First-principles data

formula; symmetry; system; functional; remark; result
ordered AlSb0.125As0.875; F-43m, #216; Mg replacing Al (Mg_Al), an ordered alloy, on the 16e site with 3 As + 1 Sb neighbours at a mean 2.49 Å; r²SCAN with HSE06 band edges; "a further charge may be stable; this method missed its lab check"; "max. stable charge state q 0.00 e; lowest stable net charge -1 e"
zinc-blende InSb; F-43m; Re on In's site; r²SCAN+rVV10 with HSE06 band edges; this method missed its lab check; "max. stable charge state q 1 e; lowest stable net charge 0.00 e"
rock-salt PbSe; -; Bi replacing Se (Bi_Se); r²SCAN+rVV10 with HSE06 band edges; this method missed its lab check; "max. stable charge state q 0.00 e; lowest stable net charge -1 e"
rhombohedral LaAlO3; -; interstitial Ni (Ni_i); hybrid DFT (HSE06); "a lower state may be missing; a further charge may be stable; this method missed its lab check"; "max. stable charge state q 2 e; lowest stable net charge 0.00 e"
ordered Ga0.875Al0.125As; F-43m, #216; Se replacing As (Se_As), an ordered alloy, on the 16e site with 1 Al + 3 Ga neighbours at a mean 2.45 Å; hybrid DFT (HSE06); "a further charge may be stable; this method missed its lab check"; "max. stable charge state q 1 e; lowest stable net charge 0.00 e"
luzonite-type Ga0.75Al0.25As; -; Re replacing Al (Re_Al), an ordered alloy; hybrid DFT (HSE06); -; max. stable charge state q 1 e
cubic BN; -; Pb replacing B (Pb_B); hybrid DFT (HSE06); "a further charge may be stable; this method missed its lab check"; "max. stable charge state q 1 e; lowest stable net charge 0.00 e"
rhombohedral Bi2Se3; R-3m, #166; Nb replacing Bi (Nb_Bi); hybrid DFT (HSE06); "a further charge may be stable; this method missed its lab check"; "max. stable charge state q 2 e; lowest stable net charge 0.00 e"
ordered AlSb0.75As0.25; P-43m, #215; I replacing Sb (I_Sb), an ordered alloy; DD-RSH-CAM; a further charge may be stable; "max. stable charge state q 2 e; lowest stable net charge 0.00 e"
ZrSiO4; I4_1/amd, #141; Be replacing Zr (Be_Zr); r²SCAN with HSE06 band edges; a further charge may be stable; "max. stable charge state q 2 e; lowest stable net charge -2 e"
ordered Mg0.125Zn0.875Se; F-43m, #216; Ag replacing Mg (Ag_Mg), an ordered alloy; r²SCAN with HSE06 band edges; "a further charge may be stable; this method missed its lab check"; "max. stable charge state q 0.00 e; lowest stable net charge -1 e"
hexagonal MoTe2; -; Pb replacing Mo (Pb_Mo); hybrid DFT (HSE06); -; max. stable charge state q 1 e
ordered In0.25Al0.75P; P-43m, #215; Sn replacing In (Sn_In), an ordered alloy; r²SCAN with HSE06 band edges; "a further charge may be stable; this method missed its lab check"; "max. stable charge state q 1 e; lowest stable net charge 0.00 e"
YAG (Y3Al5O12); Ia-3d; Ag on Al's site, on the 16a site with 6 O neighbours at a mean 1.92 Å; r²SCAN with HSE06 band edges; -; "max. stable charge state q 2 e; lowest stable net charge -2 e"